Calculated properties

## hydroxylated α-Al<sub>2</sub>O<sub>3</sub>(0001) slab carrying 15.3 bridging OH groups per square nanometer of surface, Br atom (in Br3Hf; bonded to Hf; accepting an H bond from O; Br-Hf 2.56 Å; one of 2 alike) of the adsorbed product of the step O-H* + HfBr4 → O-HfBr3* + HBr, adsorbate coverage of 0.73 per nm²
r2SCAN ΔSCF on r2SCAN+rVV10 geometries results
remark: its lab check passed, but had no case like this; the product may have lower forms
Br 3d5/2 core-electron binding energy (CEBE) from the adsorbate-free substrate's vacuum level on a scale anchored to one measured line: 73.06 eV

## bare Ru(0001), Br atom (bonded to 3 Ru of the surface; one of 2 alike) of reacted Br2 (split into 2 × Br (on Ru)), coverage 0.99 per nm²
r2SCAN ΔSCF on r2SCAN+rVV10 geometries results
remark: other products may be lower
Br 3d5/2 core-electron binding energy (CEBE) from E<sub>F</sub> on a scale anchored to one measured line: 69.28 eV

## silanol-terminated SiO<sub>2</sub> (α-cristobalite, (101) face) with 4.9 single ≡Si–OH sites per nm², Br atom (in Br3Hf; bonded to Hf; accepting an H bond from O; one of 3 alike) of the adsorbed product of the step O-H* + HfBr4 → O-HfBr3* + HBr, adsorbate coverage of 0.61 per nm²
PBEsol ΔSCF on r2SCAN+rVV10 geometries results
remark: its lab check passed, but had no case like this; the product may have lower forms
Br 3d5/2 core-electron binding energy (CEBE) from the adsorbate-free substrate's vacuum level on a scale anchored to one measured line: 75.02 eV